With DFT (PBEsol), we obtain for double perovskite WMnBa2O6 (remark: not the ground state) a net moment of 0.49 μB/atom.

With DFT (r2SCAN), we obtain for WMoGe2Si2 [No. 12] an electron-phonon coupling constant λ of 0.094 and an electrons' mean free path at 300 K of 31.98 nm.

With hybrid DFT (HSE06), we obtain for PbSi5C6 [No. 157] (remark: doubtful) a mean electron mass of 0.37 m_e.

Calculations on Ag2Na4Br3Cl3 [No. 38] with DFT (r2SCAN) yield a static permittivity of 8.6.

Calculations on AlIn3Se6 [No. 146] (ε_biax = +0.75% in the (0001) plane) with rev-vdW-DF2 yield a density of states within about 0.2 eV of the Fermi level of 0.132 states/eV per atom.

Calculations on Fe4VNb3Sb4 [No. 215] with DFT (PBEsol) yield an energy of formation of -0.36 eV/atom.

With DFT (PBEsol), we obtain for Li2K2SSe [No. 99] a static permittivity of 8.4.

Calculations on Li2RbSb [No. 38] with hybrid DFT (HSE06) yield a calculated band gap of 1.15 eV.